We ran r2SCAN meta-GGA on Zr<sub>5</sub>Sb<sub>3</sub>N [P6<sub>3</sub>/mcm] and found that its calculated band gap with spin-orbit coupling is 0.00 eV.
When Li<sub>3</sub>Ag<sub>2</sub>Ge<sub>3</sub> [Pn-3m] is calculated with r2SCAN meta-GGA, the colour CIELAB (L*) is 90, the colour CIELAB (a*) is -1, the colour CIELAB (b*) is 4 and the colour CIELAB (C*) is 4.
We ran r2SCAN meta-GGA on Ta<sub>3</sub>Nb<sub>2</sub>B<sub>6</sub> [Cmmm] and found that its states at Fermi level with spin-orbit coupling is 0.24 per eV per atom and its cohesive energy with spin-orbit coupling is 7.43 eV/atom.
When SrAg<sub>3</sub>In<sub>9</sub> [C2/m] is calculated with r2SCAN meta-GGA, the plasma frequency is 5.60 eV, the rms Fermi velocity is 8.92 ×10⁵ m/s, the resistivity times mean free path is 14.9 ×10⁻¹⁶ Ω m², the lowest plasma frequency is 4.74 eV, the highest plasma frequency is 6.57 eV and the resistivity times mean free path along best axis is 11.6 ×10⁻¹⁶ Ω m².